DFT results

* Ga2SbBi (space group P-4m2), neutral Ga-on-Sb antisite, 32-atom cell, from the pure elements: HSE06 (remark: doubtful: it includes the strain energy of another functional's geometry) formation energy 1.45 eV
* CsRbZn₂P₂ (space group No. 164), (112̄0) facet, slab thickness = 4.1 Å: PET-OMAD-S (machine-learned potential) surface energy 0.37 J/m²
* LaScP (space group No. 139), (100) facet, slab thickness = 8.3 Å: HISS+SOC theoretical band gap 0.00 eV
* MnCu3Al6 (space group P3m1): HSE12s theoretical band gap 0.00 eV
* Cu₉Zn₂Ge (space group No. 123), Al-on-Zn substitution, on 1 of 8 sublattice sites: r²SCAN+D3(BJ)-ATM substitution energy -0.49 eV
* Mg₂GeSiN₄ (space group No. 31), Bi-on-Si substitution, on 1 of 4 sublattice sites: r²SCAN+rVV10 substitution energy 6.57 eV
* rhombohedral Bi₂Se₃ (space group No. 166), C-on-Se substitution (3-fold site), C doping level: 4.76%: r²SCAN+D3(BJ) (remark: doubtful: the moment doesn't fit the electron count, so bands are partly filled on this k-mesh) net spin moment of the cell 1.781 μB, largest spin moment on one atom 0.764 μB
* Ga₅AlP₃As₃ (space group No. 156), Zn-on-Ga substitution (site 1 of 5), on 1 of 15 sublattice sites: PET-OMat-S+D3(BJ) (machine-learned potential) substitution energy 0.58 eV
* Ti₂AlN MAX phase, Pt-on-Al substitution, Pt doping level: 5.56%: r²SCAN lattice constant a 2.977 Å, lattice constant c 13.62 Å, mean distance from the doped site to its 12 nearest neighbours 2.867 Å, change in volume per atom 0.043 %
* Ti2VFe (space group P4/mmm), Mn substituting for V, 1 in 8: r²SCAN density of states within about 0.4 eV of the Fermi level 0.842 states/eV per atom
* Hf₄InC₂Sb, (11-20) film, slab thickness of about 8 Å, indexed in the ordered cell, Sb atoms nearest the surface replaced with P: HSE06 theoretical band gap 0.00 eV
* WMoS₄, neutral S antisite on the W site in a sheet, calculated in a cell of 24 atoms: rSCAN ionization energy 5.73 eV
* Ca₂Zn₃In (space group No. 8): HSE06 theoretical band gap 0.00 eV
* Nb14WZn (space group P4/mmm), neutral H interstitial, 32-atom cell: PBEsol density of states within about 0.4 eV of the Fermi level 0.986 states/eV per atom
* KMgSbBr6 (space group P312): r²SCAN (remark: doubtful) electron effective mass 1.10 electron masses
* Rb2Na2Cu2SbP (space group Pm): PBEsol elastic Debye temperature 180.2 K